Simulation summary

Task: estimate the GGA-PBEsol result for CsBa (C2/m, #12).
Answer: atomic volume 76.6 Å³/atom

Q: What does GGA-PBEsol give for K5AgSe3 (P-62m, #189) (+1.5% equibiaxial strain in (0001))?
A: The atomic volume is 36.8 Å³/atom.

Task: estimate the PET-OMat-S (machine-learned potential) result for Si2GeN4 (P2_1/m, #11) ([100] axis strained uniaxially by -1%).
Answer: atomic volume 11.2 Å³/atom

Task: estimate the rSCAN result for ScInAl2N4 (P3m1) (-1.5% biaxial strain in the (11-20) plane).
Answer: atomic volume 12.4 Å³/atom

Q: What does GFN1-xTB (tight binding) give for CuPt-ordered GaP0.5As0.5 (R3m, #160) ([11-20] axis strained uniaxially by +0.5%)?
A: The atomic volume is 23.2 Å³/atom.

Task: estimate the GGA-PBEsol result for CsCNSe (Pnma).
Answer: atomic volume 27.1 Å³/atom

Task: estimate the MACE-MPA-0 (machine-learned potential) result for ordered Cd0.5Zn0.5Cl2 (I-4, #82) (remark: doubtful: it relaxed to a cell whose proportions differ from the given one's by over 8%).
Answer: atomic volume 32.8 Å³/atom

Task: estimate the r²SCAN result for Zr2C (dizirconium carbide) (R-3m, #166).
Answer: atomic volume 17.3 Å³/atom